Simulation summary

compound & case & method & remark & ΔEB(Ga 1s, initial state) with respect to the pristine-film Ga average [eV] & change in the atom's initial-state Ga 1s binding energy on introducing the defect [eV] \\
\hline
amorphous InGaZnO4 & Ga atom (bonded to 5 O; to 6 O without the defect; 3.65 Å from the defect) at an O vacancy holding two H (charge 0; as two H on metals; the missing O was bonded to 1 Ga and 3 Zn; nearest metals Zn at 1.7 Å, Zn at 1.9 Å, Zn at 2.5 Å, Ga at 3.1 Å and In at 3.4 Å) & r2SCAN meta-GGA & not checked against measurements; a learned potential made the glass; with the core hole its sign may differ & 0.01 & -0.01 \\